Pbcn Mo<sub>2</sub>C (010)/P2<sub>1</sub> Te<sub>2</sub>O<sub>5</sub> (001) interface | r²SCAN+rVV10 | minimum interfacial distance: 1.87 Å | interfacial dipole shift: -1.21 eV
Fm-3m TaC (100)/P4mm BaTiO<sub>3</sub> (100) interface | r²SCAN+rVV10 | minimum interfacial distance: 2.06 Å | interfacial dipole shift: -0.62 eV
R-3 MgPSe<sub>3</sub> (0001)/Fd-3m C (111) interface | r²SCAN+rVV10 | minimum interfacial distance: 1.92 Å
Pnma Co<sub>2</sub>Si (001)/P6<sub>3</sub>/mmc GaS (0001) interface | r²SCAN+rVV10 | minimum interfacial distance: 2.26 Å | interfacial dipole shift: 0.30 eV
P-42<sub>1</sub>c Pd<sub>4</sub>Se (001)/I-42d CaGeN<sub>2</sub> (110) interface | r²SCAN+rVV10 | minimum interfacial distance: 2.12 Å | interfacial dipole shift: 1.14 eV
P63mc Ru7B3(0001) on P63/mmc BN(0001) | r²SCAN+rVV10 | minimum interfacial distance: 2.29 Å | interfacial dipole shift: 1.12 eV
P-62m TaN (10-11)/Pm-3m CsPbF<sub>3</sub> (100) interface | r²SCAN+rVV10 | minimum interfacial distance: 1.96 Å | interfacial dipole shift: 0.85 eV
P-6m2 TaN (11-20)/P2<sub>1</sub> HfZrO<sub>4</sub> (102) [ferroelectric hafnia (210)] interface | r²SCAN+rVV10 | minimum interfacial distance: 1.97 Å | interfacial dipole shift: 1.59 eV
P4/mmm MnPt (001)/P4mm PbTiO<sub>3</sub> (100) interface | r²SCAN+rVV10 | minimum interfacial distance: 1.98 Å | interfacial dipole shift: 0.83 eV
Pa-3 PdSb2(100) on P-3m1 La2O3(0001) | r²SCAN+rVV10 | minimum interfacial distance: 2.07 Å | interfacial dipole shift: 0.77 eV
Pm-3m RuAl(110) on P63/mmc MoSe2(0001) | r²SCAN+rVV10 | minimum interfacial distance: 2.42 Å | interfacial dipole shift: 0.27 eV
Im-3m Ta (110)/R-3m RbNdO<sub>2</sub> (0001) interface | r²SCAN+rVV10 | minimum interfacial distance: 3.79 Å | interfacial dipole shift: 3.15 eV
Fm-3m VH<sub>2</sub> (111)/F-43m GaAs (111)B interface | r²SCAN+rVV10 | minimum interfacial distance: 2.15 Å | interfacial dipole shift: -1.16 eV
Pmmn Ag3Sn(100) on F-43m SiC(111)B | r²SCAN+rVV10 | minimum interfacial distance: 2.22 Å | interfacial dipole shift: -1.30 eV
Pm-3m Ti<sub>3</sub>AlC (100)/Fd-3m CoCr<sub>2</sub>O<sub>4</sub> (100) interface | r²SCAN+rVV10 | minimum interfacial distance: 1.93 Å | interfacial dipole shift: -0.46 eV
Pm-3m PrCd (100)/P4<sub>2</sub>/nmc HfO<sub>2</sub> (001) interface | r²SCAN+rVV10 | minimum interfacial distance: 2.32 Å | interfacial dipole shift: -1.31 eV
P6<sub>3</sub>/mmc Er (10-11)/I-42d AgGaSe<sub>2</sub> (101) interface | r²SCAN+rVV10 | minimum interfacial distance: 2.67 Å | interfacial dipole shift: -1.10 eV
P6<sub>2</sub>22 TaGe<sub>2</sub> (0001)/R-3c Ga<sub>2</sub>O<sub>3</sub> (0001) interface | r²SCAN+rVV10 | minimum interfacial distance: 2.09 Å | interfacial dipole shift: 0.14 eV
Immm Ti3B4(001) on Cmcm BaPdS2(110) | r²SCAN+rVV10 | minimum interfacial distance: 1.92 Å | interfacial dipole shift: 0.69 eV
Pbcn W<sub>2</sub>C (010)/Pa-3 SrN<sub>2</sub>O<sub>6</sub> (111) interface | r²SCAN+rVV10 | minimum interfacial distance: 1.75 Å | interfacial dipole shift: -1.14 eV
Pm-3m ScPt(110) on R-3m Sb2Te2Se(0001) | r²SCAN+rVV10 | minimum interfacial distance: 2.75 Å | interfacial dipole shift: -0.38 eV
R32 Ni<sub>3</sub>Se<sub>2</sub> (01-12)/P2<sub>1</sub>/m TiS<sub>3</sub> (001) interface | r²SCAN+rVV10 | minimum interfacial distance: 3.46 Å | interfacial dipole shift: -0.21 eV
C2/m NbAs<sub>2</sub> (20-1)/R3m InGaZnO<sub>4</sub> (11-20) interface | r²SCAN+rVV10 | minimum interfacial distance: 1.83 Å | interfacial dipole shift: 0.65 eV
P6/mmm BaAg<sub>5</sub> (10-10)/I-42d ZnSiAs<sub>2</sub> (100) interface | r²SCAN+rVV10 | minimum interfacial distance: 2.52 Å | interfacial dipole shift: -1.82 eV